Calculated properties

| Formula | Space group | Case | Theory | Result |
|---|---|---|---|---|
| half-Heusler TiPtGe | F-43m | - | PBEsol | minimum optical phonon frequency ω$_{min}$ at the Γ point (imaginary modes negative) 199.7 1/cm |
| SnGe3S2Se2 | Pm | +1.6% biaxial strain in the (001) plane | rev-vdW-DF2 | largest Sn–ligand distance in the first coordination shell 2.769 Å; perpendicular strain ε$_⊥$ along the (001) normal -0.869 % |
| Pd3PtNi8 | C2/m | - | WC | near-Fermi-level density of states (DOS, window half-width ≈ 0.4 eV) 1.496 states/eV per atom; spin polarization P close to the Fermi level -57.77 %; largest local magnetic moment (spin contribution) 0.772 Bohr magnetons |
| ScGaAl$_2$N$_4$ | P3m1 | - | LDA | minimum optical phonon frequency ω$_{min}$ at the Γ point (imaginary modes negative) 96.05 1/cm |